Simulation summary

Q: What does DD-PBE0 on HSE06 geometries give for the Y_Al–V_Al pair in wurtzite AlN in P63mc, #186 (charge -2, spin 1/2, about Cs symmetry, nucleus: N with 3 Al at 1.86 Å, with the most spin)?
A: The isotropic ¹⁴N hyperfine coupling a is 25.1 MHz, the axial ¹⁴N hyperfine coupling b (A∥ = a + 2b) is 36.5 MHz, the quadrupole coupling eQVzz/h of ¹⁴N is 5.13 MHz and the net spin on the atom (in its Voronoi cell) is 0.783 electrons.